According to r2SCAN+U, KFe(SeO<sub>3</sub>)<sub>2</sub> (P-3m1) has a largest site-resolved magnetic moment of 4.04 μ_B, a saturation magnetisation μ_0M_s of 0.00 T and an energy of the lowest non-ferromagnetic order relative to the ferromagnetic state of -20.3 meV per magnetic atom.
According to r2SCAN+rVV10, vanadium(III) oxyhydroxide (R3m) has a largest site-resolved magnetic moment of 1.44 μ_B, a saturation magnetisation μ_0M_s of 0.00 T and an energy of the lowest non-ferromagnetic order relative to the ferromagnetic state of -12 meV per magnetic atom.
At the r²SCAN level, YRuWO6 (Pna21) shows a largest site-resolved magnetic moment of 0.61 μ_B, a saturation magnetisation μ_0M_s of 0.11 T and an energy of the lowest non-ferromagnetic order relative to the ferromagnetic state of 4 meV per magnetic atom.
At the r2SCAN+U level, Cu<sub>2</sub>AlO<sub>4</sub> (P2/m) shows a largest site-resolved magnetic moment of 0.71 μ_B, a saturation magnetisation μ_0M_s of 0.00 T and an energy of the lowest non-ferromagnetic order relative to the ferromagnetic state of -3 meV per magnetic atom.
At the r²SCAN level, Gd<sub>2</sub>YH<sub>3</sub>O<sub>3</sub> (Imm2) shows a largest site-resolved magnetic moment of 6.86 μ_B, a saturation magnetisation μ_0M_s of 0.00 T and an energy of the lowest non-ferromagnetic order relative to the ferromagnetic state of -4 meV per magnetic atom.
At the r2SCAN+U level, CuPt2TiO7 (P-1) shows a largest site-resolved magnetic moment of 0.68 μ_B, a saturation magnetisation μ_0M_s of 0.00 T and an energy of the lowest non-ferromagnetic order relative to the ferromagnetic state of -0.9 meV per magnetic atom.
At the r²SCAN level, Fe<sub>2</sub>GeN<sub>3</sub> (Cmc2<sub>1</sub>) shows a largest site-resolved magnetic moment of 3.24 μ_B, a saturation magnetisation μ_0M_s of 0.00 T, a magnitude of the spin polarization at the Fermi level of 0.00 % and an energy of the lowest non-ferromagnetic order relative to the ferromagnetic state of -277 meV per magnetic atom.
According to r2SCAN+U, Fe<sub>4</sub>B<sub>6</sub>O<sub>13</sub> (Cc) has a largest site-resolved magnetic moment of 3.32 μ_B, a saturation magnetisation μ_0M_s of 0.00 T and an energy of the lowest non-ferromagnetic order relative to the ferromagnetic state of -34 meV per magnetic atom.